Calculated properties

crystal	symmetry	case	theory	ΔEf [eV]
orthorhombic Y4SeSTe4	Imm2, #44	neutral oxygen interstitial (O_i), 30-atom host supercell, chemical potentials taken from the elemental phases	SevenNet-0 (machine-learned potential)	-4.09
marcasite-type ruthenium diantimonide	-	neutral antimony vacancy (V_Sb), antimony-rich, 24 atoms/cell	PBEsol	3.45